Simulation summary

monoclinic Zr<sub>2</sub>PdPtSi<sub>4</sub> (zirconium palladium platinum silicide) (Pm) (1 + 1 superlattice) was studied in PBEsol, where its average distance between Pt and its 7 nearest neighbours equals 2.567 Å and its average distance between Pd and its 7 nearest neighbours equals 2.562 Å.